Calculated properties

* K₂PbSe₂O₈ in #166: DD-RSH-CAM computed Eg 7.28 eV
* beta-Ga₂O₃, uniaxial ε_[100] = -2.4%, ε⊥ = 0: r²SCAN mean nearest-neighbor separation 1.855 Å, distance from gallium to the closest atom in its first coordination shell 1.833 Å, longest Ga–neighbour distance in the first coordination sphere 2.066 Å
* HgZn5S3Se3 in P3m1: mBJ harmonic mean of the directional hole effective masses 0.578 mₑ
* YRhPt in Imma: MACE-MPA-0 (machine-learned potential) (remark: without LO-TO splitting) highest Γ-point phonon frequency 231 cm⁻¹
* Sc₄Au₆CuAg in #107: SCAN+rVV10 density of states N(E) averaged over approximately EF ± 0.4 eV 0.315 states/eV per atom
* Ge₂Si₃C₃ in #6: LDA mean atomic volume 12.6 A^3/atom
* AgLaCu in P4/nmm: optB88-vdW density of states N(E) averaged over approximately EF ± 0.2 eV 0.889 states/eV per atom
* Hf2GeAs3 in P-4m2: LDA mean atomic volume 17.7 A^3/atom
* tialite (Al₂TiO₅), uniaxial strain ε = -1% along [001]: HSE06 computed Eg 4.72 eV
* Mg₂GaSi in #38, uniaxial strain ε = -1.5% along [100]: SevenNet-l3i5 (machine-learned potential) E_strain 0.750 meV atom⁻¹, uniaxial stress (+ tensile, − compressive) -0.814 GPa
* MgAs₂ in #98: PBEsol (remark: without LO-TO splitting) highest Γ-point phonon frequency 296 cm⁻¹
* Zr₂W₂C₃ in #44: PET-OMat-S (machine-learned potential) mean atomic volume 12.9 A^3/atom